Simulation summary

We ran SCAN on monoclinic SnGe5Se3Te3 (Cm, no. 8) (remark: doubtful: it includes the strain energy of another functional's geometry) and found that its formation energy is -0.13 eV/atom.
When RbNaMg2P2 (P4mm) is calculated with vdW-DF3-opt1 (remark: doubtful: it includes the strain energy of another functional's geometry), the formation energy is -0.66 eV/atom.
When orthorhombic Sr3SiCl2 (Immm, no. 71) is calculated with hybrid DFT (HSE06), the formation energy is -1.50 eV/atom.
We ran SCAN on BaMgPt2In (I-4m2) (remark: doubtful: it includes the strain energy of another functional's geometry) and found that its formation energy is -0.91 eV/atom.
We ran MACE-MPA-0 (machine-learned potential) on monoclinic WFe3B4 (Pc, no. 7) and found that its formation energy is -0.28 eV/atom.
When trigonal Ga4In2PAs5 (P3m1, no. 156) is calculated with r2SCAN+rVV10, the formation energy is -0.38 eV/atom.
We ran DFT (PBEsol) on VNi2Ga (I4/mmm) and found that its formation energy is -0.32 eV/atom.
When tetragonal Co4LaB4 (P4_2/n, no. 86) is calculated with r2SCAN+rVV10, the formation energy is -0.38 eV/atom.
We ran SevenNet-l3i5 (machine-learned potential) on monoclinic InCu3Ag2 (Cm, no. 8) and found that its formation energy is 0.06 eV/atom.
When tetragonal Zn3AuCa (I4mm, no. 107) is calculated with DFT (PBEsol), the formation energy is -0.36 eV/atom.
We ran TM on orthorhombic Hg3CdS2TeSe (Amm2, no. 38) and found that its formation energy is -0.18 eV/atom.
When SnSi6Ge5 (P1) is calculated with DFT (r2SCAN) (remark: doubtful: it includes the strain energy of another functional's geometry), the formation energy is 0.24 eV/atom.
We ran PET-OMAD-S (machine-learned potential) on V3SbRh12 (Im-3m) and found that its formation energy is -0.37 eV/atom.
Experimentally, Ta2O5 (phase not stated) has a formation enthalpy of -2090 kJ/mol (298 K). When B-Ta2O5 is calculated with DFT (PBEsol), the formation energy is -2.91 eV/atom.
We ran PET-MAD-S 1.6 (machine-learned potential) on rhombohedral SnC (R-3m, no. 166) and found that its formation energy is 0.76 eV/atom.
When Sr3YZn4 (P4/mmm) is calculated with r2SCAN+D3(BJ)-ATM, the formation energy is -0.21 eV/atom.